- hydroxylated alpha-Al2O3 (0001) surface with 15.3 bridging OH groups per square nanometre, reaction O-HfCl3* + H2O → O-HfCl2(OH)* + HCl (co-reactant's ligand exchange; following O-H* + HfCl4 → O-HfCl3* + HCl; the grafted Hf is bonded to one O and two OH of the surface), 1.37 nm² slab cell: transition-state theory on r2SCAN+rVV10 (remark: this method missed its lab check on barriers; the products lie above the transition state) log10 k (s⁻¹) for barrier crossing from the adsorbed state, 300 °C 7.9, log10 k (s⁻¹) for barrier crossing from the adsorbed state, 400 °C 8.7
- otherwise hydrogen-covered (110) surface of silicon, reaction Si3H8(g) → Si3H7* + H* (dissociative adsorption) at two bonded surface atoms (bare Si and bare Si), periodic cell with a 1.25 nm² cross section: transition-state theory on r2SCAN+rVV10 (remark: this method missed its lab check on barriers) log10 k for the surface reaction of the adsorbed reactant (k in s⁻¹, 800 °C) 10.2, log10 k for the surface reaction of the adsorbed reactant (k in s⁻¹, 1000 °C) 10.5
- α-cristobalite SiO2(101) with 4.9 single Si-OH groups per nm², reaction O-H* + CoCp2 → O-Co(C5H5)* + CpH (first ligand exchange), 1.63 nm² slab cell: transition-state theory on r2SCAN+rVV10 (remark: this method missed its lab check on barriers; a higher saddle may lie on the way; a spin crossing wasn't calculated; the products lie above the transition state) log10 k (s⁻¹) for barrier crossing from the adsorbed state, 100 °C -1.6, log10 k (s⁻¹) for barrier crossing from the adsorbed state, 200 °C 1.4, log10 k (s⁻¹) for barrier crossing from the adsorbed state, 300 °C 3.3, log10 k (s⁻¹) for barrier crossing from the adsorbed state, 400 °C 4.6
- clean Si(001)-2×1, with its top two layers of Ge, reaction Si2H6(g) → SiH3* + SiH3* (dissociative adsorption; the two halves go to neighbouring atoms of two dimers in one row) at whichever two nearby dimer atoms give the lowest path (bare Ge and bare Ge), 2.36 nm² cell: transition-state theory on HSE06-D3(BJ)//r2SCAN+rVV10 (remark: r2SCAN+rVV10 missed its lab check on barriers) log10 k (s⁻¹) for barrier crossing from the adsorbed state, 800 °C 7.3, log10 k (s⁻¹) for barrier crossing from the adsorbed state, 1000 °C 7.9